Calculated properties

When the neutral O vacancy (V_O) (site 1 of 3) in O3 Sn1 Sr1 [No. 11] (30-site supercell, all Δμ = 0 relative to the elemental phases) is calculated with PBEsol, the E_f is 2.55 eV.